First-principles data

[OFR2] intermetallic YCo3Ni2 (P6/mmm), spins parallel: magnetic moment = 0.80 Bohr magnetons per atom
[r²SCAN] CrInTe4 (chromium indium telluride) (P2/m), on the lattice of CrAuTe4: magnetic moment = 0.00 Bohr magnetons per atom
[optB86b-vdW+SOC] Ti2CoAl3 (P63/mmc): magnetic moment = 0.28 Bohr magnetons per atom
[r²SCAN] Ru3CoNiCu5 (P4mm), at 8 GPa: magnetic moment = 0.64 Bohr magnetons per atom
[PBEsol] MgVCo4Ga2 (P4/mmm): magnetic moment = 0.11 Bohr magnetons per atom
[HISS] intermetallic Ni3Ag2PtCu9 (Cm): magnetic moment = 0.19 Bohr magnetons per atom
[PBEsol+SOC] UPt2In (I4/mmm), +1% biaxial strain in the (001) plane: magnetic moment = 0.00 Bohr magnetons per atom
[r²SCAN] intermetallic Fe3In2 (R-3m): magnetic moment = 1.40 Bohr magnetons per atom